gas-phase silylation WH2Cp2 + Si2H6 → WH(SiH3)Cp2 + SiH4; r²SCAN-D4//ωB97X-D3(BJ) (remark: not checked against measurements; a lower saddle may exist); singlet TS enthalpy relative to isolated reactants (T = 298 K): 169.5 kJ mol⁻¹
the gas-phase reaction Si2H6 + H2O → SiH2(SiH3)(OH) + H2; CCSD(T)//PBE0-D3(BJ) (remark: not checked against measurements; the barrier from the reactants' complex may be much higher); one-step barrier height in enthalpy at 298 K with respect to the free reactants: 160.6 kJ mol⁻¹
gas-phase formation of NbF4I and SiH2FI from NbF5 and SiH2I2 via ligand exchange; PBE0-D3(BJ)//ωB97X-D3(BJ) (remark: not checked against measurements); singlet TS enthalpy relative to isolated reactants (T = 298 K): 49.3 kJ mol⁻¹
the gas-phase reaction BH2N(C(CH3)(NCH3))(CH3) → CH3NC(CH3)NCH2 + BH3; rev-vdW-DF2//PBE0-D3(BJ) (remark: the same calculation in ωB97M-V missed its lab check on main-group barriers; the saddle lies below the separated products); single-step activation enthalpy at 298 K: 125.5 kJ mol⁻¹